| compound | symmetry | system | functional | remark | result |
|---|---|---|---|---|---|
| thermal atomic layer deposition of HfSi on the silicon-terminated HfSi(210) surface (lattice parameters b < c < a) using HfI4 followed by SiH4 | - | doses: 10 Pa for 2 s then 100 Pa for 10 s, with 5 s purges | a mean-field microkinetic model on RPBE//rev-vdW-DF2 (worse than guessing on published processes) | this model missed its lab check; some by-products' volatility is assumed; no growth of HfSi; that may be false, as this functional puts deposition too far uphill | net Hf GPC at 400 °C 0.00 atoms/nm²; net Si GPC at 400 °C 0.00 atoms/nm² |
| amorphous In-Ga-Zn oxide (In:Ga:Zn = 3:1:1) | - | O atom (bonded to 1 In, 1 Ga and 1 Zn; 3.87 Å from the defect) at interstitial H (charge -1; as H on metal; nearest metals In at 1.8 Å, In at 1.9 Å, In at 3.1 Å, In at 3.3 Å and Ga at 3.4 Å) | r²SCAN | not checked against measurements; a learned potential made the glass; usually not the lowest form at this charge; without the cell's charged background, about 0.2 eV higher per unit of positive charge; with the core hole its sign may differ | O 1s binding energy shift in the initial-state approximation, relative to the O mean in the pristine film -0.41 eV; O 1s binding energy shift in the initial-state approximation, relative to the same atom without the defect -0.17 eV |
| rutile GeO2 | P42/mnm | Cu_Ge, charge state 0, total spin 3/2, point group approx. Cs | PBEsol on HSE06 geometries | not a gapped ground state in this method | summed spin population Σρ(Cu) 0.98 electrons; summed spin population Σρ(Ge) -0.01 electrons; summed spin population Σρ(O) 2.03 electrons |
| bare SnO2(110) in the rutile structure | - | ordered monolayer of C6H6O (R-OH → RO* + H*, R = phenyl, H* on a surface anion), packing density 4.66 molecules/nm², 2 per supercell | r²SCAN+rVV10 on rev-vdW-DF2 geometries | not checked against measurements; sensitive to the slab's thickness | reaction energy per molecule relative to the uncoated surface and gas-phase molecules (negative = favorable) -1.87 eV |
| bare Ni(111) | - | surface Ni atom (bonded to H and 9 Ni, and to S of the adsorbate; 0.1 Å above the adsorbate-free surface's top heavy atom) beside reacted EtSH (split into C2H5S (on Ni) and H (on Ni)), coverage 1.20 per nm² | RPBE ΔSCF on r²SCAN+rVV10 geometries | its lab check passed, but had no case like this; other products may be lower; about the mean of a spin-split line | nickel 2p3/2 core-electron binding energy shift (ΔCEBE) from the same level in the substrate 0.26 eV |
| amorphous In-Ga-Zn oxide (In:Ga:Zn = 1:2:1) | - | O atom (bonded to 2 Ga and 1 Zn; to 2 Ga and 2 Zn without the defect; 3.46 Å from the defect) at an O vacancy with one H 3.3 Å away (charge -1; as H on metal; the missing O was bonded to 2 Ga and 1 Zn; the metals nearest to the vacant site are In at 1.5 Å, Ga at 1.8 Å, Zn at 2.1 Å, In at 3.2 Å and Ga at 3.3 Å) | HSE06 on r²SCAN geometries | such values missed their lab check; a learned potential made the glass; metals trap two of the electrons, and in HSE06 such forms are almost never as stable as charge +1 | ¹⁷O quadrupole coupling C_Q (eQV_zz/h) 4.48 MHz |
| β-Ga2O3 | C2/m | V_O–Zn_Ga complex, charge 0, spin 1/2, on the O site with 3 Ga at a mean 1.91 Å and the Ga site with 6 O at a mean 2.00 Å, about C1 symmetry, nucleus: Ga with 5 O at 1.91 to 1.98 Å, 3.51 Å from the atom with the most spin | HSE | this charge is never the stable one; the isotropic part lacks core polarization | A_iso(⁶⁹Ga) 81.3 MHz; ⁶⁹Ga anisotropic hyperfine parameter b (A∥ = a + 2b) 6.92 MHz |
| α-Al2O3 | R-3c | interstitial N, net spin 0 μB at charge +3 and 1 μB at charge +2 | HSE06 + one-dimensional multiphonon theory | the same atoms are lower as another defect; the carrier changes its orbital on the way; the repulsion is overstated; depends on where the coupling is taken; such values missed their lab check badly, and real capture can be far faster | direct multiphonon hole capture cross-section at 300 K, charge state +2 3.9e-23 cm²; direct multiphonon hole capture cross-section at 450 K, charge state +2 9.2e-22 cm²; nonradiative hole capture coefficient at 300 K, direct multiphonon emission, for a centre initially in charge state +2 3.1e-16 cm³/s; Ea(σp) near 300 K, q = +2 before capture 0.21 eV |
| reaction Ru(CH2CHCH2)2(cod)* → Ru(CH2CHCH2)(CH2CCH2)(cod)* + H* on Ru(0001) precovered with 10.1 H per nm² | - | 1.59 nm² cell, cod: 1,5-cyclooctadiene | RPBE//rev-vdW-DF2 | the search may have missed a lower arrangement of the layer; any barrier to entering the layer is left out | transition-state energy referenced to the vapour-phase reactant 1.47 eV |
| reaction Zr(N(CH3)2)2(Cp)* → Zr(N(CH3)2)2* + (Cp)* on Al-terminated D023-ZrAl3(110) | - | - | optB88-vdW//rev-vdW-DF2 | the same calculation in rev-vdW-DF2 missed its lab check; the saddle has no imaginary mode on a rigid slab | activation energy from the adsorbed reactant 2.37 eV |
| In-Ga-O in the amorphous phase (In:Ga at. ratio 1:5) | - | O atom (bonded to 1 In and 2 Ga; 3.13 Å from the defect) at interstitial H (charge +1; as a hydroxyl; nearest metals Ga at 2.4 Å, Ga at 2.5 Å, Ga at 2.6 Å, Ga at 2.8 Å and Ga at 3.1 Å) | LAK on r²SCAN geometries | such values missed their lab check; a learned potential made the glass; includes a lasting rearrangement of the glass | ¹⁷O quadrupole coupling C_Q (eQV_zz/h) 6.11 MHz |
| hydroxylated wurtzite ZnO(0001) (5.6 bridging OH/nm²) | - | surface O atom (bonded to H and Zn, and to In of the adsorbate; donating an H bond to O; 0.6 Å above the adsorbate-free surface's top heavy atom) beside the adsorbed product of the step O-InEt2* + H2O → O-InEt(OH)* + C2H6 (earlier: InEt3 binds at O-H and loses Et as C2H6), coverage = 0.92/nm2 | r²SCAN ΔSCF on r²SCAN+rVV10 geometries | its lab check passed, but had no case like this; the slab has an unscreened polarization field; the product may have lower forms | final-state relaxation term in BE(O 1s) − BE(substrate O 1s) 1.00 eV |
| the second intermediate in the aqueous oxidation of the Ge-Ge bond of Ge(OH)F2-GeH3 (a cluster model of germanium) by peracetic acid | - | 3 further explicit waters, etchant at 1 mol/L, multistep oxidation; at this point: with the bond broken and nothing in its place | B3LYP-D4/C-PCM | - | interatomic distance r(Ge-Ge) for the bond to the departing group 5.466 Å |
| AlN(0001) with 75% F coverage relative to the top-layer Al sites | - | surface Al atom (bonded to 3 N, and to Br of the adsorbate; 1.7 Å below the adsorbate-free surface's top heavy atom) beside reacted HBr (split into Br (on Al) and H (on F)), coverage = 1.00/nm2 | PBEsol ΔSCF on r²SCAN+rVV10 geometries | its lab check passed, but had no case like this; the slab has an unscreened polarization field; the slab's own field lowers the top's lines by roughly 0.55 eV against the substrate's; other products may be lower | aluminum 2p3/2 core-electron binding energy shift (ΔCEBE) from the same level in the substrate 0.24 eV |
| PtSSe (Se-Pt-S from the bottom) on PtS2 bilayer sliding from AbC AcB to AbC BaC stacking | - | anion positions in capital letters, lowest plane first, strained to remove the lattice mismatch | optB86b-vdW | not checked against measurements | a 3.582 Å; electrostatic potential step change (top − bottom, in vacuum) -188.1 mV; switchable 2D polarization (half the absolute change in out-of-plane dipole moment per unit area) 0.833 pC/m |
| NTi2 | P42/mnm | rhodium impurity atoms dissolved, Δμi ≤ 0 and vacancy E_f ≥ 0 as the only bounds on the rich limits, no limits from other compounds | PBEsol on r²SCAN geometries | not checked against measurements | Ti-rich equilibrium activation enthalpy of interstitial diffusion, with its most stable site as the zero of energy 1.94 eV; N-rich equilibrium activation enthalpy of interstitial diffusion, with its most stable site as the zero of energy 4.15 eV |
| gas-phase ligand exchange between ZrF4 and BCl3 to form ZrClF3 and BCl2F | - | - | PBE0-D3(BJ)//ωB97X-D3(BJ) | not checked against measurements | relative enthalpy ΔH of the singlet TS in step 2 of 2 at 298 K (separated reactants as zero) -37.4 kJ mol⁻¹ |
| (CH3)3CNH2* → (CH3)3CNH* + H* on Mo(110) precovered with 10.7 NH/nm² | - | surface cell area 1.12 nm² | RPBE//rev-vdW-DF2 | - | transition-state energy referenced to the vapour-phase reactant 1.80 eV; ΔEa,app (covered − clean), with gas-phase reference states 1.25 eV |
| reaction HfH(cyclo[CCHCHCHCH])Cl* → HfHCl* + cyclo[CCHCHCHCH]* on Hf/N-terminated HfN(100) | - | - | harmonic transition-state theory on r²SCAN+rVV10//rev-vdW-DF2 | the same calculation in rev-vdW-DF2 missed its lab check on barriers; DFT didn't follow the whole path | log10 of the forward rate constant in s⁻¹ at 200 °C -8.5; log10 of the forward rate constant in s⁻¹ at 300 °C -4.7; log10 of the forward rate constant in s⁻¹ at 400 °C -2.1; log10(k_rev/s⁻¹) at 300 °C, per site at unit coverages 7.5 |
| MgO | - | Sc_Mg–B_Mg complex, charge +1, spin 1/2, about Cs symmetry, nucleus: O with 5 Mg at 1.97 to 2.05 Å, 2.77 Å from the atom with the most spin | PBEsol on HSE06 geometries | - | ¹⁷O A_iso -44.8 MHz; axial component of the ¹⁷O hyperfine tensor, (A∥ − A_iso)/2 -4.20 MHz; nuclear quadrupole coupling constant of ¹⁷O 1.29 MHz; net spin within the atom's Voronoi cell 0.040 electrons |
| Aurivillius-phase SrBi2Ta2O9 | Cmc21 | Ce on Sr's site | DD-RSH-CAM | - | Ce–O nearest-neighbour bond length for charge +2 2.21 Å; Ce displacement from the ideal lattice site, charge state +2 0.13 Å; Ce–O nearest-neighbour bond length for charge +1 2.40 Å; Ce displacement from the ideal lattice site, charge state +1 0.03 Å |
| amorphous In-Ga oxide (In:Ga = 1:1) | - | Ga atom (bonded to 4 O; 2.92 Å from the defect) at interstitial H (charge -1; as a hydroxyl; nearest metals Ga at 2.6 Å, In at 2.7 Å, In at 2.9 Å, In at 2.9 Å and Ga at 2.9 Å) | LAK on r²SCAN geometries | such values missed their lab check; a learned potential made the glass; metals trap two of the electrons, and in HSE06 such forms are almost never as stable as charge +1 | ⁷¹Ga quadrupole coupling C_Q (eQV_zz/h) -34.3 MHz |
| Rh | Fm-3m | W solute atom at the (111) surface, W adsorbed at a terrace fcc site, one atom every 8.0 Å along the step direction, unreconstructed stepped (332) surface with 12.3 Å wide terraces separated by close-packed, {111}-microfaceted B steps | GGA-PBEsol | not checked against measurements; on a coarse k-mesh | E − E(adatom at its most stable terrace site) 0.16 eV |
| the reaction H2O* → OH* + H* on Al-terminated Ni2Al3(10-11) | - | - | harmonic transition-state theory on rev-vdW-DF2 | this method missed its lab check on barriers | log10 of the forward rate constant in s⁻¹ at 200 °C 11.1; log10 of the forward rate constant in s⁻¹ at 300 °C 11.3; log10 of the forward rate constant in s⁻¹ at 400 °C 11.4; log10(k_rev/s⁻¹) at 300 °C, per site at unit coverages -2.2; log10 of the reaction probability per gas-surface collision at 300 °C 0.0 |